DFT results

- orthorhombic Pb3 Se1 Te3 Zn1 (Amm2, #38): PBEsol mean atomic volume 31.3 Å³/atom